Crystal & Symmetry & System & Theory & Result \\
\hline
hafnium silicide HfSi & P6₃/mmc & - & PBE & density of states within about 0.2 eV of the Fermi level 0.325 states/eV per atom \\
tungsten ruthenium oxide WRuO₄ & Cmmm & (010) surface plane, 13.7 Å thick layer & PBEsol & density of states within about 0.2 eV of the Fermi level 0.467 states/eV per atom \\
Ga & Cmce & substitutional Pb atom, +2.4% equibiaxial strain parallel to (100), Pb doping level 25% & optB86b-vdW & density of states within about 0.4 eV of the Fermi level 0.390 states/eV per atom \\
Mg-Ag-Au compound Mg₄AgAu₃ & Im3̄m & - & WC & density of states within about 0.4 eV of the Fermi level 0.287 states/eV per atom \\